Computed values

Calculations on orthorhombic tantalum carbide Ta<sub>3</sub>C (Pmmn, #59) with r2SCAN yield a mean atoms-in-molecules (AIM) basin volume for Ta of 16.4 Å^3 and a mean atoms-in-molecules (AIM) basin volume for C of 11.1 Å^3.